Crystal	Symmetry	Method	Remark	Result
ReIrBe2	Fm-3m	r2SCAN meta-GGA	-	largest atomic moment 1.15 μB; magnetisation 0.51 T; size of the spin polarisation at Fermi level 18 %; lead of parallel spins over the best other order 4 meV per magnetic atom
Fe2Ir3Sn	Cmmm	r2SCAN meta-GGA	-	largest atomic moment 3.30 μB; magnetisation 0.00 T; size of the spin polarisation at Fermi level 0.00 %; lead of parallel spins over the best other order -138 meV per magnetic atom
MnFeSi4	Cmce	r2SCAN meta-GGA	-	largest atomic moment 1.32 μB; magnetisation 0.00 T; lead of parallel spins over the best other order -5 meV per magnetic atom
YbB2	P6/mmm	r2SCAN meta-GGA	the magnetic order is undecided	largest atomic moment 0.39 μB; magnetisation 0.00 T; size of the spin polarisation at Fermi level 0.00 %; lead of parallel spins over the best other order -1 meV per magnetic atom